Simulation summary

HfZr5N6 (space group C2/m), +2% biaxial strain in the (100) plane / GGA-PBEsol / maximum first-shell bond length around zirconium: 2.343 angstrom / out-of-plane strain ε_⊥ for the (100) orientation: -1.272 %
ZrTi2N3 (space group Immm), -0.5% biaxial strain in the (001) plane / r²SCAN / maximum first-shell bond length around zirconium: 2.236 angstrom / out-of-plane strain ε_⊥ for the (001) orientation: 0.330 %
HfZr2TiO8 (space group Pm, No. 6), +3.6% uniaxial strain along [100] / GGA-PBEsol / maximum first-shell bond length around zirconium: 2.111 angstrom / average lateral strain: -1.585 %
Y2ZrO5 (space group C2/c, No. 15), +1.5% biaxial strain in the (001) plane / GGA-PBEsol / maximum first-shell bond length around zirconium: 2.155 angstrom / out-of-plane strain ε_⊥ for the (001) orientation: -1.597 %
BaSc2ZrS4 (space group C2/m, No. 12), -0.75% biaxial strain in the (001) plane / GGA-PBE / maximum first-shell bond length around zirconium: 2.729 angstrom / out-of-plane strain ε_⊥ for the (001) orientation: 0.790 %
HfZr2N3 (space group P2_1/m, No. 11), +0.5% uniaxial strain along [100] / GGA-PBE / maximum first-shell bond length around zirconium: 2.325 angstrom / average lateral strain: -0.131 %
Nb3ZrO8 (space group Cmmm), +2.4% biaxial strain in the (010) plane / r²SCAN / maximum first-shell bond length around zirconium: 2.229 angstrom / out-of-plane strain ε_⊥ for the (010) orientation: -1.622 %
CuZr (space group Cm), -3% biaxial strain in the (010) plane / GGA-PBEsol / maximum first-shell bond length around zirconium: 3.190 angstrom / out-of-plane strain ε_⊥ for the (010) orientation: 3.032 %
monoclinic ZrO2 (space group P2_1/c, No. 14), -2% uniaxial strain along [001] / LDA / maximum first-shell bond length around zirconium: 2.205 angstrom / average lateral strain: 0.341 %
ZrHfN2 (space group Pmmn) / GGA-PBE / maximum first-shell bond length around zirconium: 2.311 angstrom
Ba3ZrTi2O9 (space group Pmm2, No. 25) / r²SCAN / maximum first-shell bond length around zirconium: 2.139 angstrom
HfZr2TiSi4 (space group Pm, No. 6), -2% biaxial strain in the (001) plane / r²SCAN / maximum first-shell bond length around zirconium: 2.935 angstrom / out-of-plane strain ε_⊥ for the (001) orientation: 1.053 %
Ti2ZrMoSi4 (space group Pm, No. 6), -1% uniaxial strain along [001] / GGA-PBE / maximum first-shell bond length around zirconium: 2.837 angstrom / average lateral strain: 0.298 %
ZrTiO4 (space group Pmma, No. 51), +0.75% uniaxial strain along [010] / GGA-PBEsol / maximum first-shell bond length around zirconium: 2.185 angstrom / average lateral strain: -0.264 %
ZrTi3O8 (space group Immm, No. 71), -1% biaxial strain in the (001) plane / r²SCAN / maximum first-shell bond length around zirconium: 2.074 angstrom / out-of-plane strain ε_⊥ for the (001) orientation: 0.342 %
CaZrC4 (space group P-1), +3.6% biaxial strain in the (001) plane / GGA-PBEsol / maximum first-shell bond length around zirconium: 2.607 angstrom / out-of-plane strain ε_⊥ for the (001) orientation: -4.042 %
Nb3ZrCN3 (space group Pm, No. 6), -1.2% biaxial strain in the (001) plane / GGA-PBEsol / maximum first-shell bond length around zirconium: 2.268 angstrom / out-of-plane strain ε_⊥ for the (001) orientation: 0.650 %
Pb2ZrTiO6 (space group Amm2, No. 38), -1% uniaxial strain along [100] / LDA / maximum first-shell bond length around zirconium: 2.307 angstrom / average lateral strain: 0.379 %
ZrTiSi2 (space group Pmn21), +1.6% biaxial strain in the (010) plane / GGA-PBE / maximum first-shell bond length around zirconium: 2.942 angstrom / out-of-plane strain ε_⊥ for the (010) orientation: -1.265 %
ZrHf3Si4 (space group Pm), +1.2% biaxial strain in the (001) plane / GGA-PBE / maximum first-shell bond length around zirconium: 2.907 angstrom / out-of-plane strain ε_⊥ for the (001) orientation: -0.953 %
Cr3Hf2ZrN6 (space group Amm2), at 8 GPa / GGA-PBEsol / maximum first-shell bond length around zirconium: 2.296 angstrom / dilatation ΔV/V: -2.872 %
Zr2SiGe (space group Pmn2_1, No. 31), -2% biaxial strain in the (001) plane / GGA-PBEsol / maximum first-shell bond length around zirconium: 2.960 angstrom / out-of-plane strain ε_⊥ for the (001) orientation: 1.092 %
Hf2ZrNbO8 (space group Amm2), -0.75% uniaxial strain along [100] / GGA-PBEsol / maximum first-shell bond length around zirconium: 2.355 angstrom / average lateral strain: 0.268 %
ZrSnO4 (space group C2, No. 5), +1.5% biaxial strain in the (001) plane / r²SCAN / maximum first-shell bond length around zirconium: 1.959 angstrom / out-of-plane strain ε_⊥ for the (001) orientation: -0.193 %
Hf2ZrAl (space group Pmm2, No. 25), -0.8% biaxial strain in the (010) plane / GGA-PBEsol / maximum first-shell bond length around zirconium: 3.163 angstrom / out-of-plane strain ε_⊥ for the (010) orientation: 0.706 %
HfZrTi2O8 (space group Cmm2), -0.5% uniaxial strain along [100] / r²SCAN / maximum first-shell bond length around zirconium: 2.095 angstrom / average lateral strain: 0.065 %
HfZrO4 (space group Pmmn, No. 59), +2% uniaxial strain along [010] / GGA-PBE / maximum first-shell bond length around zirconium: 2.095 angstrom / average lateral strain: -0.645 %
Hf2ZrTaO8 (space group Amm2), -3% uniaxial strain along [010] / GGA-PBEsol / maximum first-shell bond length around zirconium: 2.376 angstrom / average lateral strain: 1.132 %
HfZrTiN3 (space group Imm2, No. 44), +0.75% biaxial strain in the (001) plane / GGA-PBEsol / maximum first-shell bond length around zirconium: 2.280 angstrom / out-of-plane strain ε_⊥ for the (001) orientation: -0.521 %
BaZrNi8Sn2 (space group Cmmm), -0.75% uniaxial strain along [100] / GGA-PBE / maximum first-shell bond length around zirconium: 3.288 angstrom / average lateral strain: 0.245 %
Hf3Zr2CN4 (space group Immm) / GGA-PBEsol / maximum first-shell bond length around zirconium: 2.292 angstrom
ZrTa4C5 (space group C2/m, No. 12), +1.2% biaxial strain in the (001) plane / GGA-PBE / maximum first-shell bond length around zirconium: 2.330 angstrom / out-of-plane strain ε_⊥ for the (001) orientation: -0.605 %